Calculated properties

formula  symmetry  case  method  remark  result
a-InGaO (In:Ga = 3:1)  -  In atom (with a share of the trapped electrons; neighbours O at 2.14, 2.22, 2.24, 2.24 and 2.26 Å; nearest metal Ga at 3.15 Å; 1.98 Å from the defect) at an O vacancy (charge 0; the missing O was bonded to 3 In and 1 Ga; nearest metals Ga at 1.6 Å, In at 2.0 Å, In at 2.3 Å, In at 2.7 Å and Ga at 3.4 Å)  DFT (r2SCAN)  such values missed their lab check, which had only other elements; a learned potential made the glass; it may ionize in a larger cell; the sign means little, as η is near 1  ¹¹⁵In nuclear quadrupole coupling constant (C_Q) 87 MHz; asymmetry parameter of the nuclear quadrupole interaction 1
2H-MoS2  P63/mmc  Re on Mo's site next to a vacancy of Mo, 2H polytype, at the measured lattice, charge -1  DFT (r2SCAN)  -  average Bader charge of 2 S atoms 1.3 Å from the defect center -0.19 e; average Bader charge of 2 S atoms 2.8 Å from the defect center -0.58 e; Bader partial charge q on one molybdenum atom lying 2.9 Å from the defect center 1.21 e; average Bader charge of 2 S atoms 3.0 Å from the defect center -0.59 e; average Bader charge of 2 S atoms 3.6 Å from the defect center -0.59 e; average Bader charge of 2 S atoms 3.8 Å from the defect center -0.58 e
the second intermediate in the aqueous cleavage of the Si-H bond of SiH2(OH)-H by F⁻  -  3 further explicit waters, etchant at 1 mol/L, associative path; at this point: with the bond broken and a new group on the center  B3LYP-D4/C-PCM  -  Si–H(leaving group) distance 4.849 Å; new Si–F bond length 1.630 Å; ∠(new ligand–central atom–leaving group) 69 °
amorphous Al2O3 with 7.2 F per nm²  -  surface Al atom (bonded to 2 F and O, and to Cl of the adsorbate; 0.2 Å above the adsorbate-free surface's top heavy atom) beside reacted SiHCl3 (split into Cl2HSi (on O) and Cl (on Al)), coverage 0.90 per nm²  HSE06 ΔSCF on r2SCAN+rVV10 geometries  its lab check passed, but had no case like this; one small patch, and a learned potential made the glass; the surface is metastable, as it has a lower form; other products may be lower  Al 2p3/2 BE shift from the substrate signal -0.35 eV
Mo2N (dimolybdenum nitride)  I41/amd  Fe substitutional on Mo (Fe_Mo)  optB86b-vdW on r2SCAN geometries  not checked against measurements; the host's order may not be its lowest; the perfect host can distort, which makes this less sure; may not be converged with the cell's size  solution energy of Fe relative to bulk Fe and bulk Mo 0.39 eV
the transition state for diffusion of O into the Ni/Si-terminated NiSi(010) surface  -  axes b < a < c, the most weakly bound atom of an adsorbed layer of 5.2 O atoms/nm² (3 per cell), with the others left on the surface, between its most stable site up to 2.15 Å deep and that 2.15 to 4.3 Å deep  rev-vdW-DF2  a whole plane shifted sideways, so it may depend on the slab's size; the saddle leads to a state with a displaced host atom  height h of O above the top atoms of the bare surface -1.06 Å; minimum O–Si interatomic distance 1.72 Å; minimum O–Ni interatomic distance 1.93 Å; distance d_O–O to the nearest neighbouring O of the overlayer 2.59 Å; O Bader charge -1.50 e
Pt/Pd(100) (single adatom)  -  -  transition-state theory on RPBE with PBEsol's prefactor  the same calculation in r2SCAN+rVV10 missed its lab check on barriers; the slab's magnetism may be an artefact  hop frequency per pathway in the easiest direction at 25 °C 0.00067 s⁻¹; hop frequency per pathway in the easiest direction at 100 °C 0.88 s⁻¹; hop frequency per pathway in the easiest direction at 250 °C 3200 s⁻¹; hop frequency per pathway in the easiest direction at 400 °C 300000 s⁻¹
transition state for O penetration into the Ru(10-11) surface  -  the most weakly bound atom of an adsorbed layer of 4.5 O atoms/nm² (3 per cell), with the others left on the surface, between its most stable site up to 2.15 Å deep and that 2.15 to 4.3 Å deep  rev-vdW-DF2  -  O local-mode frequency, lower of two normal to the migration path, host frozen 577 1/cm; higher of the two O vibrational frequencies perpendicular to the path (host atoms fixed) 719 1/cm
HN(CH3)2(ads) → CH3NHCH2(ads) + H(ads) on CoSi2(110) with mixed Co/Si termination  -  -  harmonic transition-state theory on r2SCAN+rVV10//rev-vdW-DF2  the same calculation in rev-vdW-DF2 missed its lab check on barriers  log10 k_fwd (s⁻¹) at 200 °C 4.5; log10 k_fwd (s⁻¹) at 300 °C 5.9; log10 k_fwd (s⁻¹) at 400 °C 6.9; log₁₀(k_−1/s⁻¹), reverse step, per site with θ = 1 for each reacting adsorbate, T = 300 °C 3.6; base-10 logarithm of the reactive sticking coefficient at 300 °C -0.4
zinc-blende GaP  F-43m  interstitial P, net spin 0 μB at charge +1 and 1 μB at charge 0, in a metastable form at charge +1  hybrid DFT (HSE06)  -  transition level ε(+/0) measured from the VBM 0.45 eV; transition level ε(+/0) measured down from the CBM 1.81 eV
H-terminated Si(100)-(2×1) (one H per dimer atom)  -  etch step (*Si)2(*SiH)SiF + HF(g) + H2O(g) → (*Si)(*SiH)SiF2 + *SiH + H2O(g) (HF breaking the Si-Si back bond, with H2O as the proton's relay; doped with P; P in place of a subsurface Si, two bonds from the site), 1.18 nm² cell  HSE06-D3(BJ)//r2SCAN+rVV10  not checked against measurements; a state is metallic, and so sensitive to the k-mesh; its electronic state is in doubt  ΔE_ads of the co-adsorbed reactant pair (negative if favorable) -0.83 eV; reaction energy E_rxn (separated reactants to separated products, best of the sites sampled) -0.65 eV
Hf on Al's site near the interface of amorphous HfO2 on amorphous Al2O3  -  5.1 Å into the amorphous Al2O3 from interface 1, at a site bonded to 5 O  HISS  one site in one model; shallow levels aren't counted  stable charge state across the a-HfO2 band gap 1 e